First-principles data

The (0001) facet of rhombohedral Pb3Ba (R-3m) (film 5.7 angstroms in thickness) was studied in r2SCAN, where its work function φ equals 2.6 eV.